Within SOGGA, Ag<sub>3</sub>Nb [Fm-3m, No. 225] is found to have an atomic volume of 16.6 A^3/atom.
Sc4Y3Te [Cmmm] was studied in DFT (PBEsol), where its atomic volume equals 28.2 A^3/atom.
Ga<sub>4</sub>NP<sub>2</sub>As [P3m1, No. 156] was studied in PBEsol+SOC, where its DOS near E<sub>F</sub> (about ±0.2 eV) equals 0.055 states/eV per atom.
Within DFT (PBEsol), BiPbIn<sub>3</sub> [P2<sub>1</sub>/m, No. 11] is found to have a volumetric mass density of 9.068 g/cm3, a mean nearest-neighbor separation of 3.248 angstrom, a unit-cell edge length a of 4.855 angstrom, a cell length b of 4.898 angstrom, a lattice constant c of 11.91 angstrom and a conventional-cell β of 100.4 degrees.
Within DFT (PBEsol), Pt<sub>2</sub>Mo<sub>3</sub>Co<sub>3</sub> [Pmm2, No. 25] is found to have a DOS near E<sub>F</sub> (about ±0.2 eV) of 1.002 states/eV per atom, an electron spin polarization in an energy window around E<sub>F</sub> of 4.85 % and a max. atomic spin moment m<sub>s</sub> of 0.776 Bohr magnetons.
Within HSEsol, orthorhombic TaBiO<sub>4</sub> is found to have a threshold energy for strong absorption (10 per micrometer) of 4.966 eV, a reflectivity at 589 nm of 16.91 %, a refractive index n (λ = 589 nm) of 2.397, an absorption index k at 589 nm of 0.000, a refractive index n (λ = 193 nm) of 2.749 and an absorption index k at 193 nm of 2.047.
Cu<sub>3</sub>Pd<sub>5</sub> [P4/mmm, No. 123] was studied in MACE-MPA-0 (machine-learned potential), where its Hill-averaged shear modulus G<sub>H</sub> equals 44.82 GPa, its aggregate Young's modulus Y (VRH) equals 121.5 GPa, its elastic modulus C<sub>11</sub> equals 201.7 GPa, its elastic modulus C<sub>12</sub> equals 82.96 GPa, its elastic modulus C<sub>13</sub> equals 133.8 GPa and its elastic modulus C<sub>33</sub> equals 153.3 GPa.
Within PET-OMat-S (machine-learned potential), Sc2InO [R-3m] (at 3 GPa) is found to have an atomic volume of 16.6 A^3/atom.
Within r2SCAN+D3(BJ), InPS [C2/m, No. 12] is found to have a unit-cell edge length a of 11.87 angstrom, a cell length b of 3.592 angstrom, a lattice constant c of 7.590 angstrom, a volumetric mass density of 3.954 g/cm3, a mean nearest-neighbor separation of 2.442 angstrom and a conventional-cell β of 112.6 degrees.
CdZnAu<sub>2</sub>Mg<sub>4</sub>Ba<sub>2</sub> [P4mm, No. 99] was studied in HSEsol (remark: doubtful), where its DOS near E<sub>F</sub> (about ±0.4 eV) equals 0.504 states/eV per atom.
Within DFT (PBEsol), Al<sub>3</sub>NiMn<sub>2</sub> [P4/mmm, No. 123] is found to have a unit-cell edge length a of 2.761 angstrom, a lattice constant c of 9.715 angstrom, a volumetric mass density of 5.595 g/cm3 and a mean nearest-neighbor separation of 2.522 angstrom.
Within hybrid DFT (HSE06), UCa<sub>2</sub>P<sub>2</sub>O<sub>10</sub> [C2/m, No. 12] is found to have a computed minimum vertical band gap of 4.136 eV.
Mn<sub>3</sub>Ge [Pm-3m, No. 221] (+3% shear strain between [001] and [110]) was studied in DFT (r2SCAN) (remark: doubtful), where its E<sub>strain</sub> equals 4.324 meV atom⁻¹ and its shear stress τ equals 3.164 GPa.
Within vdW-DF-cx, InIr<sub>2</sub>Ti<sub>2</sub> [P4/mbm, No. 127] is found to have a computed energy band gap of 0.00 eV.
Cd3Hg2S3Te2 [I-4m2] (+1.2% uniaxial strain along [001]) was studied in DFT (r2SCAN), where its computed minimum vertical band gap equals 0.218 eV.
Within MS0, Sc8Fe3RuPd4 [I4/mmm] is found to have a computed energy band gap of 0.00 eV.